When a (110)-oriented cobalt chromate surface [Cmcm, No. 63] (4.5 Å film) is calculated with HSE12s (remark: doubtful: this k-mesh is coarse for a metal), the ionization energy is 9.09 eV.

When Mg<sub>6</sub>SSe<sub>5</sub> [C2/m, No. 12] is calculated with DFT-HSE06, the mean distance from Se to its 6 nearest neighbours is 2.718 Å.